First-principles data

According to HSE06 on r²SCAN geometries, an O atom (bonded to 1 In and 2 Ga at 1.85 to 2.21 Å) in amorphous oxide with a metal composition of In:Ga:Zn = 1:4:1 (defect-free, quenched sample 7) (remark: such values missed their lab check; a learned potential made the glass) has a ¹⁷O NMR quadrupolar coupling parameter C_Q of 5.58 MHz. According to GGA-PBEsol, polar orthorhombic (Pca21) ZrO2 with Mg on 6.25% of the cation sites and compensating vacancies on 3.12% of the O sites (clamped to the polar phase's (111) plane at +2% biaxial strain, in its own lowest orientation, one quasi-random Zr30Mg2O62 cell) (remark: not checked against measurements; the best-oriented polar phase is strongly distorted) has a relative phase energy with the monoclinic film taken as zero of -12.5 meV per formula unit. According to r²SCAN, O on the N site at the (10-11) twin boundary in WC-type TaN (substituting for N 0.9 Å from the boundary plane, one solute atom per 0.90 nm²) (remark: not checked against measurements) has an E_seg relative to a substitutional site in bulk TaN (negative if bound) of -0.68 eV. At the r²SCAN+rVV10 level, an N atom (in C8H25N4Ti; bonded to H, 2 C and Ti; donating an H bond to O) of reacted Ti(NMe2)4 (turned into C8H25N4Ti (with H from the slab, on O)) on β-Si3N4(0001) surface with 6.0 OH and 6.0 NH groups per nm² (coverage 0.67 per nm²) (remark: the surface is metastable, as it has a lower form; other products may be lower) shows a d(N–H) of 1.02 angstrom, a length of the shortest nitrogen–carbon bond of 1.47 angstrom, a distance from N to its farthest bonded C neighbor of 1.48 angstrom, a d(N–Ti) of 2.23 angstrom, a length of the hydrogen bond donated to oxygen, measured between H and the acceptor of 2.30 angstrom and a vertical position with respect to the top non-H surface atom prior to adsorption of 2.1 angstrom. At the r²SCAN molecular dynamics level, the recoil ejection of Zn from the surface of wurtzite ZnO(10-10), initially bare, with O replaced by 2 Cl at 1.5 per nm² (kick along the outward normal to the Zn atom, which has 2 Zn-O and 2 Zn-Cl bonds to the surface and lies 2.85 Å below the highest atom, 1.34 nm² cell at 0 K, one trajectory after a recoil of 13.85 eV, the departing fragment being the kicked atoms with any ligands that hung on them, less any that have broken away) shows a perpendicular kinetic energy of the ejecting fragment, t = 8.43 fs of 12.76 eV, a perpendicular kinetic energy of the ejecting fragment, t = 17.53 fs of 10.78 eV, a perpendicular kinetic energy of the ejecting fragment, t = 25.57 fs of 9.90 eV, a perpendicular kinetic energy of the ejecting fragment, t = 35.45 fs of 9.18 eV, a perpendicular kinetic energy of the ejecting fragment, t = 45.85 fs of 7.94 eV and a perpendicular kinetic energy of the ejecting fragment, t = 55.38 fs of 6.82 eV. According to PBEsol at r²SCAN's lattice, the complex formed by an O self-interstitial and a substitutional Si impurity at the In site (O_i–Si_In) in bixbyite In2O3 [Ia-3] (charge -1, C1 symmetry, local vibrational mode: the 3rd highest of 6 found about its light atoms, mainly a stretch of O-Si) (remark: its lab check passed, but had no case like this; further local modes may be missing) has a ν_harm of 850 1/cm. According to GGA-PBEsol, polar orthorhombic (Pca21) Hf0.5Zr0.5O2 with Ho on 6.25% of the cation sites and compensating vacancies on 1.56% of the O sites (stress-free, one quasi-random Hf15Zr15Ho2O63 cell, uniform polarization reversal with the polar and spacer layers swapping roles) (remark: the same calculation in r2SCAN+rVV10 missed its lab check; real films switch at far lower fields) has a forward intrinsic coercive field (maximum-slope estimate from the switching path) of 10.1 MV/cm and a theoretical intrinsic coercivity from the steepest slope of the polarization-reversal path, backward of 8.5 MV/cm. At the DD-PBE0 on HSE06 geometries level, the complex formed by the Ga vacancy and a substitutional S impurity at the P site (VGa–SP) in cubic GaP (charge -1, spin 1/2, about Cs symmetry, nucleus: P with 3 Ga at 2.33 to 2.37 Å, with the most spin, mean of 2 alike) shows a spin density integrated over the atom's Voronoi cell of 0.308 electrons. At the rev-vdW-DF2 level, the band of the in-plane vibration of H bonded to three Mo (mixed with the up-and-down vibration of H bonded to three Mo; the higher in wavenumber of 2 such; one mode per cell) at the reacting site after the step Et* → CH2=CH2* + H* (earlier: Et is adsorbed alone) on pristine Mo(110) (1.1 nm² cell) (remark: not checked against measurements; the product may have lower forms) shows an IR band intensity per simulation cell (electric field along the surface normal) of 0.3 km/mol. At the harmonic transition-state theory on RPBE//rev-vdW-DF2 level, (CH3)2NNH2(ads) → CH3N(CH2)NH2(ads) + H(ads) on acetylacetonate-covered Rh(111) (1.9 ligands/nm²) (1.57 nm² cell, acac: acetylacetonate) (remark: the barrier may be too high, as the path starts above the reactants' lowest state; may be too fast, as any rise to the separated fragments isn't counted) shows a log10 of the forward rate constant in s⁻¹ at 200 °C of 4.8, a log10 of the forward rate constant in s⁻¹ at 300 °C of 6.3 and a log10 of the forward rate constant in s⁻¹ at 400 °C of 7.4. At the r²SCAN+rVV10//rev-vdW-DF2 level, the reaction chd* → cyclo[CH2CHCHCHCHCH]* + H* on Ru(0001) precovered with 1.9 chd per nm² (1.59 nm² cell, chd: 1,3-cyclohexadiene) (remark: the same calculation in rev-vdW-DF2 missed its lab check on clean surfaces' barriers) shows an E_TS − E_IS, with the adsorbed reactant as initial state of 0.15 eV. At the r²SCAN level, C on Si's site near the interface of SiO2 on the polar faces of 4H-SiC (model 3) (5.1 Å into the amorphous SiO2 from interface 1, the Si face, (0001), of 4H-SiC against SiO2, at a site bonded to 4 O) (remark: one site in one model; one charge is only metastable; includes a wider rearrangement of the stack; its depth differs with its charge; the same calculation in HSE06 missed its lab check) shows a (-1/-2) charge transition level above the VBM of 4H-SiC of 3.27 eV. According to PBEsol (partly with r²SCAN force constants) + T-matrix and Boltzmann transport, a substitutional W impurity at the In site (WIn) in zinc blende InAs [F-43m] (charge +1, 2 unpaired electrons, no free-carrier scattering) (remark: the same calculation in r2SCAN missed its lab check on dopants that give free carriers; the defect's scattering is probably a little low; leaves out scattering by the defect's spin or reorientation; the host's gap nearly or wholly closes in this functional) has a defect concentration for a 10% reduction in lattice thermal conductivity at 300 K of 1.8e+19 cm⁻³ and a defect concentration for a 50% reduction in lattice thermal conductivity at 300 K of 2.9e+20 cm⁻³. According to HSE06 on r²SCAN geometries, an O atom (bonded to 3 In and 1 Zn; 2.64 Å from the defect) at an O vacancy holding one H (charge +1; as H on metal; the missing O was bonded to 4 In; nearest metals In at 1.9 Å, In at 2.1 Å, In at 2.4 Å, In at 2.6 Å and In at 3.3 Å) in amorphous In-Zn oxide (In:Zn = 2:1) (remark: such values missed their lab check; a learned potential made the glass) has a ¹⁷O NMR quadrupolar coupling parameter C_Q of 5.17 MHz. According to DD-PBE0 on HSE06 geometries, a substitutional Ti impurity at the Mg site (TiMg) in rock salt MgO (charge 0, spin 1, about C2h symmetry, nucleus: Ti with 6 O at 2.14 to 2.19 Å, part of the defect and with the most spin) has a spin density integrated over the atom's Voronoi cell of 1.692 electrons. At the LAK on r²SCAN geometries level, a Ga atom (bonded to 4 O and 1 H; to 4 O without the defect; 1.79 Å from the defect) at an O vacancy holding one H (charge -1; as H on metal; the missing O was bonded to 3 Ga; nearest metals Ga at 1.8 Å, Ga at 1.8 Å, Ga at 2.6 Å, Ga at 3.4 Å and Ga at 3.5 Å) in a-In-Ga-O (cation ratio In:Ga = 1:5) (remark: such values missed their lab check; a learned potential made the glass; metals trap two of the electrons, and in HSE06 such forms are almost never as stable as charge +1; includes a lasting rearrangement of the glass) shows a ⁷¹Ga quadrupolar coupling constant C_Q of 23.1 MHz. At the HSE level, Mg on Zr's site next to Ta on Zr's site in monoclinic ZrO2 [P21/c] (in its lowest form at each charge) (remark: the supercell may bias an open shell's anisotropy; its two charges lie on unlike sites or axes; not checked against measurements) shows a (-1/-2) charge transition level above the VBM at -1.5% hydrostatic volume change of 5.054 eV, a (-1/-2) charge transition level above the VBM at +1.5% hydrostatic volume change of 4.983 eV, an ε(-1/-2) − E_VBM at -2% biaxial (001) strain of 5.213 eV, an ε(-1/-2) − E_VBM at +2% biaxial (001) strain of 4.860 eV, a (-1/-2) charge transition level above the VBM at -1% strain under uniaxial stress along [100] of 5.062 eV and a (-1/-2) charge transition level above the VBM at +1% strain under uniaxial stress along [100] of 4.956 eV. At the r²SCAN+rVV10 level, one HF molecule in GeO2 in the amorphous state (at one cell's lowest site, centred 2.54 Å from the nearest atom of the undisturbed glass, closest contact H to O 1.59 Å, at rest) (remark: a learned potential made the glass) shows a highest harmonic vibrational wavenumber of the guest in the rigid glass of 3160 1/cm, a harmonic vibrational frequency of the guest's 2nd highest mode with the glass atoms frozen of 970 1/cm, a 3rd highest harmonic eigenfrequency of the guest with the glass immobilised of 700 1/cm, a 4th highest harmonic normal-mode frequency of the gas species with the glass network fixed of 240 1/cm, a 5th highest harmonic normal-mode frequency of the gas species with the glass network fixed of 170 1/cm and a 6th highest harmonic normal-mode frequency of the gas species with the glass network fixed of 150 1/cm. According to HISS, near-interfacial O_i defect in an a-HfO2/a-InGa3Zn2O8 stack (3.4 Å into the amorphous HfO2 from interface 2, bonded to 2 Hf + 1 O at charge +2, bonded to 3 Hf at charge -2) (remark: one site in one model; a metastable level in HSE06; the defect moves or rebonds away from this site; its depth differs with its charge; the same calculation in HSE06 missed its lab check) has a thermodynamic transition level ε(0/-1) relative to the valence band maximum of amorphous InGa3Zn2O8 of 2.23 eV, a thermodynamic transition level ε(0/-2) relative to the valence band maximum of amorphous InGa3Zn2O8 of 1.99 eV and a thermodynamic transition level ε(-1/-2) relative to the valence band maximum of amorphous InGa3Zn2O8 of 1.75 eV. At the HSE06 ΔSCF on r²SCAN+rVV10 geometries level, an O atom (in C5H7O2; bonded to C, and to Al of the surface; accepting an H bond from O; O-C 1.28 Å, O-surface Al 1.86 Å) of reacted acetylacetone (enol) (split into C5H7O2 (on Al) and H (on O)) on hydroxylated α-Al2O3(1-102), with 4.1 terminal OH and 4.1 bridging OH per nm² (coverage 0.82 per nm²) (remark: not checked against measurements; other products may be lower) shows an O 1s binding energy minus that of O bonded to C in gaseous acetylacetone of -0.30 eV. At the r²SCAN + transition-state theory level, substitutional F at the O site in a-InGaZnO with In:Ga:Zn = 1:2:1 (mean over sites) (remark: a learned potential made the glass; not checked against measurements; a lower hop is often missed; one hop doesn't show how mobile it is) shows a lg of the lowest-barrier F migration-hop rate in s⁻¹, charge +1, at 100 °C of -10.1, a lg of the lowest-barrier F migration-hop rate in s⁻¹, charge +1, at 250 °C of -3.4 and a lg of the lowest-barrier F migration-hop rate in s⁻¹, charge +1, at 400 °C of 0.3. According to finite-field PBEsol, those unreacted O-H bonds that were held in place (2 per cell) around the step O-H* + RuCp2 → O-Ru(C5H5)* + CpH on hydroxylated monoclinic HfO2(-111), with 2.3 terminal OH and 2.3 bridging OH per nm² (1.3 nm² cell) (remark: not checked against measurements; each bond is taken as a local mode) has a sum of the infrared intensities of their stretching vibrations before the step, for light polarized along the surface normal of 41 km/mol. According to GGA-PBEsol, the band of the O-H stretch of hydrogen-bonded OH bonded to Hf and Si (one mode per cell) at the reacting site after the step O-HfCl3* + H2 → O-HfHCl2* + HCl (earlier: HfCl4 binds at O-H and loses Cl as HCl) on low-cristobalite SiO2(101) (single-silanol coverage: 4.9 nm⁻²) (1.6 nm² cell) (remark: the product may have lower forms) has an average length of the stretching bonds of 1.001 angstrom. According to r²SCAN, S trapped at a vacancy in Ta [P42/mnm] (the lowest of the inequivalent Ta sites, S next to 8 Ta, including the vacancy's formation, S taken from S2 gas) (remark: not checked against measurements) has a heat of solution without zero-point correction of -1.20 eV and a ZPE-corrected solution energy of -1.18 eV.